First-principles data

1. amorphous InGaZnO4, Na on Zn's site, mean over sites: DFT-r2SCAN (remark: the same calculation in HSE06 failed its lab check; a learned potential made the glass) (-/0) charge transition level above the VBM 0.15 eV